Calculated properties

formula  space group  system  theory  formation enthalpy [eV]
Sr3Pt4Al4  #121  neutral Pt self-interstitial, 33-atom supercell, referenced to the pure elements  SevenNet-0 (machine-learned potential)  0.3